DFT results

With LAK, we obtain for F substituting for O in a stack of amorphous HfO₂ sandwiched between W(110) electrodes, with 6.2 nm⁻² of excess O (9.5 angstrom from the electrode's outer atomic plane at interface no. 1, inside non-crystalline HfO₂, bonding partners 4 Hf, 8.8×10¹³ per square centimetre) (remark: one site in one model; includes a wider rearrangement of the stack; not checked against measurements) a formation energy at the electrode's Fermi level (against F2 molecules and O2 molecules) of -0.15 eV.
With HSE06 hybrid DFT, we obtain for a vacancy on an O site in a stack of m-HfO₂(010) with TiN(001) electrodes on both sides (N = 9.4×10¹³ cm⁻², m-HfO₂ site coordinated to 3 Hf, 4.3 Å from the electrode's outermost plane at interface 1) (remark: one site in one model; not checked against measurements) a formation energy at the electrode's Fermi level (against O2 molecules) of 5.98 eV, a scavenging energy to move this site's O into the electrode (negative if favourable) (on an inner site of the electrode's N, which is pushed towards the interface or into it) of 6.35 eV, a scavenging energy to move this site's O into the electrode (negative if favourable) (in a vacancy of N that the electrode already has) of 1.97 eV and an energy to move this site's O to the nearer interface (negative if favourable) of 0.13 eV.